DFT results

Compound, Space group, Case, expt., Method, Remark, Direction-averaged optical dielectric constant, Directionally averaged long-wavelength refractive index
GeSe₂ (germanium diselenide), C222₁, cell parameters taken from SiSe₂, "unstrained GeSe2 (phase not stated): refractive index 3.32 (at 589 nm, greatest principal value)", PBEsol, doubtful, 9.781, 3.127